Computed values

Crystal & Space group & Method & Theoretical bandgap energy [eV] \\
\hline
monoclinic MnOAt₂ & C2/m & HSE & 0.0 \\
monoclinic SrMgSn₂Se₄ & P2/m & HSE & 0.8 \\
Y3ScRh8 & R3m & r²SCAN & 0.0 \\
triclinic C₆H₂₆N₄O₁₀S₂ & P1̄ & HSE & 7.5 \\